First-principles data

LDA gives AlIn (space group P4/mmm) a mean density of states in a window of roughly ±0.4 eV centred on E_F of 0.428 states/eV per atom.

PBE+D3(BJ) predicts that a 2D sheet of ordered InGa0.5Al0.5Se3 (space group Cm, No. 8) (2 layers) has a computed lowest direct bandgap of 1.079 eV.

PBE+D3(BJ) gives the (11-20) surface of InAlPAs (space group P3m1) (6.1 Å film) (remark: doubtful: it includes the strain energy of another functional's geometry) a surface energy per unit area of 0.83 J m⁻².

PBE predicts that neutral interstitial Pt in Pt5TlSi (space group P4/mmm, No. 123) (under +2.25% of biaxial strain in the (001) plane (on the ordered crystal's own axes), 28-atom cell) has a mean density of states in a window of roughly ±0.4 eV centred on E_F of 0.448 states/eV per atom.

BLYP predicts that the (010) surface of TiTaSi4 (space group Amm2) (5.3 Å film) (remark: doubtful: it includes the strain energy of another functional's geometry) has a surface energy per unit area of 1.32 J m⁻².

PBE predicts that BiSb3SeTe5(010) (space group Cm, No. 8) (6.4 Å film) has a surface energy per unit area of 0.27 J m⁻².

r²SCAN gives PtCu2Al2(001) (space group C2/m, No. 12) (13.4 Å film) a surface energy per unit area of 1.63 J m⁻².

PBE gives the (110) surface of Ta (space group Im-3m) (7.0 Å film) a surface energy per unit area of 2.38 J m⁻². In the lab, Ta (bcc, Im-3m) shows a mean surface energy of 2.8 J/m².